Simulation summary

* cubic Ba2O6RuTa (Fm-3m): DFT (r2SCAN) density 8.13 g/cm³, energy above competing phases 18 meV/atom, cohesive energy 6.28 eV/atom, states at Fermi level 0.37 per eV per atom